Calculated properties

| compound | symmetry | method | remark | magnetic moment per atom [μB/atom] |
|---|---|---|---|---|
| Zr19Te21 | P31m | DFT (r2SCAN) | - | 0.00 |
| tetragonal ordered Cd0.2Zn0.8Se | I-4 | r2SCAN+rVV10 | - | 0.00 |
| K2Si2H7 | R3 | DFT (r2SCAN) | - | 0.00 |
| trigonal CuInTa2S4 | P3m1 | r2SCAN+rVV10 | - | 0.00 |
| monoclinic PbSc2ZrS6 | C2/m | r2SCAN+rVV10 | - | 0.00 |
| hexagonal Ni6GeSi2 | P-62m | DFT (r2SCAN) | - | 0.00 |
| orthorhombic Sr3Bi2Cu2O8 | Ccc2 | DFT-PBEsol | - | 0.00 |
| monoclinic Sc6AsS5 | C2/m | DFT (r2SCAN) | - | 0.00 |
| trigonal Ni4MnRe2As4TeO26 | P3 | r2SCAN+U+rVV10 | the magnetic order is undecided | 0.03 |
| monoclinic LiCa4GaAs2Te3 | P2/m | r2SCAN+rVV10 | - | 0.00 |
| tetragonal CaAg2O4 | I41/a | DFT (r2SCAN) | - | 0.00 |
| CoZn3 | I4/mmm | r2SCAN+rVV10 | - | 0.00 |
| tetragonal NaMg2InTe4 | I-42m | r2SCAN+rVV10 | - | 0.00 |
| Li6Zn9N8 | Imm2 | DFT (r2SCAN) | - | 0.00 |
| monoclinic Hf4AsN4Te | P2/m | DFT (r2SCAN) | - | 0.00 |
| tetragonal Y2AlSi2 | P4/mbm | DFT (r2SCAN) | - | 0.00 |
| orthorhombic YCo2Ga | Pmma | DFT (r2SCAN) | the magnetic order is undecided | 0.00 |
| spinel ZnGa2O4 | Fd-3m | DFT (r2SCAN) | - | 0.00 |
| cubic platinum digermanide (PtGe2) | Fm-3m | DFT (r2SCAN) | - | 0.00 |
| triclinic Be6Ga8AlSi6B3N24 | P1 | HSEsol | - | 0.00 |
| alpha-TiNI | Pmmn | rev-vdW-DF2 | - | 0.00 |
| Na3Sc2V3O12 | Ia-3d | DFT (r2SCAN) | - | 0.00 |
| trigonal Ti3Te2S4 | P-3m1 | r2SCAN+rVV10 | - | 0.00 |
| orthorhombic BaCaLuHO3 | Pnma | DFT (r2SCAN) | - | 0.00 |
| NiRe2O8 | P213 | r2SCAN+U | - | 0.00 |
| Pd2SeI2 | I41/amd | hybrid DFT (HSE06) | - | 0.00 |
| hexagonal Sr2Ca3As3 | P63/mcm | r2SCAN+rVV10 | the magnetic order is undecided | 0.12 |
| YThRu2 | Amm2 | DFT (r2SCAN) | the magnetic order is undecided | 0.06 |
| tetragonal MnScHf2N4 | P4/mmm | DFT (r2SCAN) | - | 0.54 |
| monoclinic ZnInAlO4 | P2/m | r2SCAN+rVV10 | - | 0.00 |
| cubic Na2LiSbTe3 | P213 | r2SCAN+rVV10 | - | 0.00 |
| triclinic Ca3SnGe2(BO3)6 | P-1 | DFT (r2SCAN) | - | 0.00 |